PBEsol run on Al₂CoRh (space group P4/mmm, tetragonal) finished: formation energy = -0.8 eV/atom
HSE06 run on PbTe₂ (space group I4/mcm, tetragonal) (remark: doubtful: it includes the strain energy of another functional's geometry) finished: formation energy = -0.3 eV/atom
BEEF-vdW run on Pt4SSe4Te3 (space group Pm), sheet, 1 layer finished: formation energy = -0.3 eV/atom
AM05 run on Zn₂Ag₃CuSi₂S₈ (space group C2, monoclinic) (remark: doubtful: it includes the strain energy of another functional's geometry) finished: formation energy = -0.5 eV/atom
PBEsol run on Sn₆Ir₂CuRh₃Ba₃ (space group F222, orthorhombic) (remark: doubtful: it relaxed to a cell whose proportions differ from the given one's by over 8%) finished: formation energy = -0.5 eV/atom
r2SCAN run on ZnRh₂Ge (space group P4/mmm, tetragonal) finished: formation energy = -0.5 eV/atom
vdW-DF-cx run on PdNiTi₂Hf₂ (space group Pmn2₁, orthorhombic) (remark: doubtful: it includes the strain energy of another functional's geometry) finished: formation energy = -0.3 eV/atom
r2SCAN+SOC run on W₆Ta₅Ti (space group Immm, orthorhombic) finished: formation energy = -0.1 eV/atom